Task: estimate the r²SCAN result for mu-Nb7Co6 (uniaxial [1-100] strain of -1%).
Answer: density of states within about 0.4 eV of the Fermi energy 1.011 states/eV per atom, E_strained − E_unstrained 1.579 meV atom⁻¹ and uniaxial tensile stress (negative in compression) -3.140 GPa

Task: estimate the DFT-LDA result for AgVO3 (silver vanadium oxide) (R-3, No. 148).
Answer: me* 2.26 m_0